Relaxed structures from a DFT study of gaseous ScCl2(OtBu); name: (tert-butoxo)dichloroscandium

They can include metastable forms and fragments. An ion may have rearranged or come apart. Learned potentials proposed many of the starting structures.

The neutral form of ScCl2(OtBu) (4 C, 2 Cl, 9 H, 1 O and 1 Sc atoms, singlet), relaxed in ωB97X-D3(BJ):
17
pbc="F F F"
Sc 1.701 -1.232 1.921
Cl 0.913 -3 3.176
Cl 3.842 -0.398 2.123
C -0.597 1.557 0.262
C -0.243 0.164 -0.262
C 0.546 0.256 -1.569
C -1.497 -0.695 -0.432
O 0.591 -0.465 0.708
H 0.317 2.15 0.417
H -1.241 2.091 -0.454
H -1.135 1.481 1.22
H 0.823 -0.751 -1.92
H -0.053 0.743 -2.354
H 1.467 0.84 -1.418
H -1.224 -1.706 -0.774
H -2.032 -0.786 0.526
H -2.178 -0.249 -1.172

The cation of ScCl2(OtBu) (4 C, 2 Cl, 9 H, 1 O and 1 Sc atoms, charge +1, doublet), relaxed in ωB97X-D3(BJ):
17
pbc="F F F"
Sc 1.779 -1.027 2.021
Cl 0.457 -2.316 3.264
Cl 3.2 -1.933 0.555
C -1.155 1.549 0.079
C -0.245 0.328 -0.009
C 0.806 0.617 -1.294
C -0.928 -1.007 -0.287
O 0.649 0.273 0.989
H -0.576 2.468 0.249
H -1.75 1.653 -0.838
H -1.841 1.401 0.929
H 1.496 -0.231 -1.369
H 0.108 0.673 -2.141
H 1.319 1.567 -1.108
H -0.193 -1.815 -0.425
H -1.572 -1.255 0.572
H -1.556 -0.945 -1.187

The anion of ScCl2(OtBu) (4 C, 2 Cl, 9 H, 1 O and 1 Sc atoms, charge -1, doublet), relaxed in ωB97X-D3(BJ):
17
pbc="F F F"
Sc 1.402 2.513 0.492
Cl 1.48 3.355 2.758
Cl 2.485 3.651 -1.347
C 0.84 -1.447 -0.318
C -0.187 -0.33 -0.071
C -1.037 -0.668 1.165
C -1.094 -0.177 -1.302
O 0.486 0.865 0.153
H 1.503 -1.543 0.557
H 1.463 -1.193 -1.19
H 0.352 -2.421 -0.502
H -1.761 0.142 1.351
H -0.388 -0.751 2.052
H -1.589 -1.616 1.037
H -1.819 0.635 -1.131
H -0.486 0.091 -2.181
H -1.648 -1.107 -1.523

The neutral form of ScCl(OtBu) (4 C, 1 Cl, 9 H, 1 O and 1 Sc atoms, doublet), relaxed in ωB97X-D3(BJ):
16
pbc="F F F"
Sc 0.893 0.944 -2.785
Cl 2.195 -0.385 -4.159
C -1.382 -0.754 -0.02
C -0.13 0.108 0.157
C 1.05 -0.74 0.637
C -0.398 1.265 1.122
O 0.206 0.662 -1.107
H -2.214 -0.143 -0.403
H -1.188 -1.566 -0.738
H -1.69 -1.203 0.938
H 1.257 -1.549 -0.082
H 0.838 -1.194 1.619
H 1.954 -0.118 0.73
H 0.499 1.897 1.217
H -0.666 0.889 2.122
H -1.225 1.888 0.75

The cation of ScCl(OtBu) (4 C, 1 Cl, 9 H, 1 O and 1 Sc atoms, charge +1, singlet), relaxed in ωB97X-D3(BJ):
16
pbc="F F F"
Sc -0.789 2.13 -2.026
Cl 0.975 3.471 -2.224
C 1.353 0.123 0.242
C -0.131 -0.176 0.073
C -0.919 0.064 1.356
C -0.381 -1.563 -0.506
O -0.648 0.784 -0.916
H 1.79 -0.569 0.976
H 1.51 1.15 0.606
H 1.893 -0.005 -0.709
H -1.995 -0.098 1.194
H -0.758 1.085 1.733
H -0.582 -0.64 2.132
H -1.456 -1.733 -0.673
H -0.02 -2.327 0.199
H 0.159 -1.696 -1.456

The anion of ScCl(OtBu) (4 C, 1 Cl, 9 H, 1 O and 1 Sc atoms, charge -1, singlet), relaxed in ωB97X-D3(BJ):
16
pbc="F F F"
Sc -0.727 -1.923 2.349
Cl -2.391 -1.393 3.975
C 1.25 -0.6 -1.055
C 0.144 -0.025 -0.157
C -1.134 0.201 -0.979
C 0.609 1.302 0.463
O -0.125 -0.935 0.864
H 0.922 -1.563 -1.477
H 2.156 -0.784 -0.456
H 1.501 0.087 -1.882
H -1.479 -0.758 -1.399
H -1.932 0.592 -0.328
H -0.968 0.914 -1.806
H 0.841 2.055 -0.311
H 1.51 1.131 1.074
H -0.178 1.702 1.123
